Computed values

According to r2SCAN+rVV10, the reaction O-H* + CoCp(CO)2 → O-Co(CO)2* + CpH (CoCp(CO)2 = dicarbonyl(cyclopentadienyl)cobalt) at a full inhibitor layer of acetic acid (bound by AcOH + OH* → C2H3O2* + H2O; 0.7 per nm²) on methylated amorphous SiO$_{2}$ with 2.8 × 10¹⁴ Si-CH$_{3}$/cm² and 1.4 × 10¹⁴ OH/cm² (SiOCH model) (1.45 nm² surface unit cell) (remark: one patch of a glass that a learned potential made; the slab may have a lower form) has a d(H–C) of the reacting pair at the TS of 1.32 angstrom, a d(Co–O) of the reacting pair at the TS of 2.01 angstrom, a d(O–H) of the reacting pair at the TS of 1.31 angstrom, a minimum reacting Co-C separation at the transition state among 5 of 1.99 angstrom and a longest reacting Co–C bond distance in the transition-state structure, of 5 of 2.73 angstrom.
According to r2SCAN+rVV10, the reaction N-H* + Ru(EtCp)2 → N-Ru(EtCp)* + EtCpH (Ru(EtCp)2 = bis(ethylcyclopentadienyl)ruthenium) at a full inhibitor layer of 1,2-ethanedithiol (bound by ethanedithiol + NH2* → C2H5S2* + NH3; 3.4 per nm²) on amorphous Si3N4 with 4.3 NH2 and 4.3 NH per nm² (1.16 nm² cell) (remark: an unconfirmed saddle; one patch of a glass that a learned potential made; the reference layer relaxed to a lower form; the slab has a lower form) has a d(H–C) of the reacting pair at the TS of 1.82 angstrom, a d(Ru–N) of the reacting pair at the TS of 2.01 angstrom, a d(N–H) of the reacting pair at the TS of 2.96 angstrom, a minimum reacting Ru-C separation at the transition state among 5 of 2.25 angstrom and a longest reacting Ru–C bond distance in the transition-state structure, of 5 of 3.76 angstrom.
According to r2SCAN+rVV10, the reaction O-H* + ZnEt2 → O-ZnEt* + C2H6 (ZnEt2 = diethylzinc) at a full inhibitor layer of aniline (bound by aniline + OH* → C6H6N* + H2O; 4.2 per nm²) on amorphous HfO2 with 6.7 OH per nm² (1.19 nm² cell) (remark: one patch of a glass that a learned potential made) has a d(H–C) of the reacting pair at the TS of 1.46 angstrom, a d(Zn–O) of the reacting pair at the TS of 2.74 angstrom, a d(O–H) of the reacting pair at the TS of 1.29 angstrom and a d(Zn–C) of the reacting pair at the TS of 2.10 angstrom.
According to r2SCAN+rVV10, the reaction [C6H6N]H* + Ru(EtCp)2 → [C6H6N]Ru(EtCp)* + EtCpH (Ru(EtCp)2 = bis(ethylcyclopentadienyl)ruthenium) at a full inhibitor layer of aniline (bound by aniline → aniline*; 0.9 per nm²) on amorphous Al$_{2}$O$_{3}$ surface with 7.2 F atoms per nm² (1.11 nm² surface unit cell) (remark: an unconfirmed saddle; one patch of a glass that a learned potential made; the slab has a lower form) has a d(H–C) of the reacting pair at the TS of 1.11 angstrom, a d(Ru–N) of the reacting pair at the TS of 3.20 angstrom, a d(N–H) of the reacting pair at the TS of 2.24 angstrom, a minimum reacting Ru-C separation at the transition state among 5 of 2.18 angstrom and a longest reacting Ru–C bond distance in the transition-state structure, of 5 of 2.42 angstrom.